{"formula": "HfSiC₂", "sg": "P6₃mc", "case": "neutral Hf vacancy defect, 32-atom supercell", "xc": "PBEsol", "mean outward relaxation of the nearest neighbours around the defect [Å]": 0.048, "maximum displacement of a host atom from its unrelaxed position [Å]": 0.148}
{"formula": "LiNbO3-type MgSiO₃(112̄0)", "case": "9.7 Å thick", "xc": "PBEsol+D3(BJ)", "valence band maximum below the vacuum level [eV]": 6.41}